Calculated properties

r2SCAN+rVV10 run on MgCdHfO4 in P4122 finished: mass per unit volume = 7.09 g/cm³, E_hull (compound itself excluded from the hull) = 41 meV/atom, cohesive energy of the solid = 5.89 eV per atom
r2SCAN run on W10Ge10Si9 in C2/m finished: mass per unit volume = 10.72 g/cm³, E_hull (compound itself excluded from the hull) = 70 meV/atom, cohesive energy of the solid = 5.61 eV per atom, total density of states (TDOS) at E_F = 0.14 per eV per atom
r2SCAN run on Ba7Ir2O13 in P1, (11-1) surface finished: E_ads(H) on an anion = -1.39 eV
r2SCAN run on Ba8Bi2O11(0 0 1) surface in P-1 finished: r2SCAN-calculated energy of nondissociative adsorption of H2 = -0.07 eV
HSE06 run on CaZn3Ti4O12 in Im-3 finished: calculated minimum direct band gap = 3.62 eV
r2SCAN run on Mn2CoGa in Imm2, (011) surface finished: E_surf = 1.97 J m-2
r2SCAN+rVV10 run on LiSbSeS in Pnma finished: elastic modulus (E) = 29 GPa
r2SCAN run on Sc2Ti3C4 in C2/m finished: calculated E_gap = 0.00 eV
r2SCAN+rVV10 run on SnAs7 in R-3m finished: volume per atom = 22.9 Å3/atom
r2SCAN run on Sn3SiO5 in Cc finished: hydrogenic acceptor binding energy = 114.0 meV, hydrogenic acceptor radius = 4.0 angstrom, hydrogenic donor ionization energy E_D = 39.4 meV, hydrogenic donor radius = 11.6 angstrom, static permittivity ε_s in the screened Coulomb potential of a point charge = 16.2
r2SCAN+rVV10 run on Sb8Te9 in R-3m finished: shear modulus = 21 GPa, elastic modulus (E) = 52 GPa
the study of a defect (r2SCAN, against HSE06's band edges) run on magnesite (MgCO3) in R-3c, interstitial Ni finished: formation energy of the defect with the Fermi level at mid-gap, under growth conditions that favour it = 4.43 eV, formation energy of interstitial Ni at mid-gap, referenced to elemental Ni = 4.43 eV
r2SCAN+U run on V3(PO4)2 in R-3m finished: calculated minimum direct band gap = 2.96 eV
r2SCAN+rVV10 run on LiMgScTe3 in P-31m finished: Wulff-shape surface energy Σγ_hkl A_hkl/ΣA_hkl = 0.56 J m-2, percentage of total facet area from the dominant form in the equilibrium morphology = 33 %, flatness of the Wulff polyhedron = 1.09, particle elongation (Gibbs–Wulff construction) = 1, equilibrium crystal shape (ECS) sphericity Ψ = 0.93, ΔE_f (5 nm particle) = -1.135 eV per atom
r2SCAN+rVV10 run on Sc3MgN(2 1 0) surface in Pm-3m finished: WF = 3.10 eV
PBEsol run on Zr2ON2 in C2/c finished: ΔH_f = -2.16 eV per atom
r2SCAN run on Zr4W3Re5(21-31) surface in R-3m finished: E_surf = 3.15 J m-2
r2SCAN+rVV10 run on Cu12Cd6Sn5MoTe17Se6Br in P1 finished: shear modulus = 19 GPa, elastic modulus (E) = 50 GPa
r2SCAN run on Ac2AlP3 in Pnma finished: volume per atom = 25.7 Å3/atom
r2SCAN+U run on SrNiO3 in Pbca finished: particle elongation (Gibbs–Wulff construction) = 2.5, flatness of the Wulff polyhedron = 1.02, percentage of total facet area from the dominant form in the equilibrium morphology = 47 %, Wulff-shape surface energy Σγ_hkl A_hkl/ΣA_hkl = 0.96 J m-2, ΔE_f (5 nm particle) = -1.767 eV per atom, equilibrium crystal shape (ECS) sphericity Ψ = 0.84
r2SCAN run on CsAlAs2SeS4 in P1 finished: shear modulus = 8 GPa, elastic modulus (E) = 20 GPa
r2SCAN run on Nb4W5 in Im-3m finished: shear modulus = 88 GPa, elastic modulus (E) = 236 GPa
r2SCAN+rVV10 run on NaAlSnP2 in R3m finished: ΔH_f = -0.51 eV per atom
r2SCAN run on CaLaCu3Si in Cmmm finished: ΔH_f = -0.30 eV per atom
r2SCAN run on GdNiSn2 in Pnma finished: ΔH_f = -0.58 eV per atom
r2SCAN+rVV10 run on NaLi2SF in I4/mcm finished: volume per atom = 13.4 Å3/atom
r2SCAN run on Zr8Ru2N5 in P4/mmm finished: E_hull (compound itself excluded from the hull) = 18 meV/atom, total density of states (TDOS) at E_F = 0.23 per eV per atom
HSE06 run on Ga2AlIrO6 in P2_1/m, carriers: electrons finished: HSE06 electron effective mass along the lightest direction = 0.35 m_e, m_e* (HSE06, heaviest direction) = 0.37 m_e, assured electron DOS mass m_de calculated with the HSE06 hybrid functional = 0.35 m_e, electron complexity factor (HSE06) = 1, assured electron Fermi-surface complexity factor N_v*K* at the HSE06 level = 1, minimum vertical separation between the two lowest conduction bands near the CBM (HSE06) = 0.76 eV
HSE06 run on KHC2O in P1 finished: calculated minimum direct band gap = 0.64 eV
HSE06 run on Ba6La2Al3IrO15 in Cmc2_1 finished: calculated minimum direct band gap = 4.12 eV, calculated SOC-corrected band gap = 3.88 eV
RPBE run on SrHg2In(1 1 2) surface in Cmcm (remark: relaxed again to a volume 14% larger than its try's) finished: adsorption energy of CO calculated with the RPBE functional = -0.27 eV
r2SCAN run on TiPt5Al(1 1 2) surface in P4/mmm finished: E_surf = 1.95 J m-2